Computed values

gamma-Mg₂GeO₄, -2% biaxial strain in the (001) plane by DFT (PBEsol) => lowest optical phonon at the zone centre (negative if imaginary) 198.5 cm⁻¹, mean electronic relative permittivity 3.418, long-wavelength refractive index (mean over directions) 1.849, birefringence (extraordinary less ordinary index) 0.021 [lab value: unstrained Mg2GeO4 (spinel, Fd-3m): refractive index 1.768 (at 589 nm)]
Ga₂Se₅ (I4/m) by SevenNet-0 (machine-learned potential) => volume 27 Å³/atom
C49-TiSi₂ by DFT-LDA => density of states within about 0.2 eV of the Fermi level 0.260 states/eV per atom
Al₂GaBAs₄ (Pmm2) by DFT (PBEsol) => longitudinal speed of sound in a polycrystal 5.752 km/s, transverse speed of sound in a polycrystal 3.318 km/s, elastic Debye temperature 401.4 K
K₂RbTlI₄ (P2/m) by DFT (r2SCAN) => density 3.959 g/cm³, mean distance to the nearest neighbour 3.552 Å, lattice constant a 8.759 Å, lattice constant b 5.058 Å, lattice constant c 8.789 Å, β of the conventional cell 109.4 °
Y₂ScAu₃O₆ (C2/m) by hybrid DFT (HSE06) => computed smallest direct gap 3.382 eV
AuSn₂ (Pnnm) by hybrid DFT (HSE06) (remark: doubtful: it includes the strain energy of another functional's geometry) => formation energy -0.1 eV/atom [lab value: AuSn2 (Pbca): formation enthalpy -10.14 kcal/mol (298.15 K)]
GaAlB₂P₄ (Amm2) by DFT (PBEsol) => hole mass (harmonic mean over directions) 0.271 m_e, shear modulus (Hill average) 78.81 GPa, Young's modulus (Hill average) 193.0 GPa, Poisson's ratio (Hill average) 0.224, Vickers hardness (empirical estimate) 11.90 GPa
LiKSO₄ (I4̄) by DFT (r2SCAN) => density 2.140 g/cm³, mean distance to the nearest neighbour 1.725 Å, lattice constant a 5.401 Å, lattice constant c 7.559 Å, mean distance from the K site to its 4 nearest neighbours 2.742 Å [lab value: LiKSO4 (hexagonal, P63): density 2.39 g/cm³]
LaNiCuSi2 (I-4m2), on the lattice of ZrNiCuSi2 by DFT-LDA => density of states within about 0.2 eV of the Fermi level 0.549 states/eV per atom
LaIr2B2C (I4/mmm) by vdW-DF-cx (remark: doubtful: it includes the strain energy of another functional's geometry) => formation energy -0.6 eV/atom
PbMgSe2 (R3m) by rVV10 => electron effective mass 0.33 m_e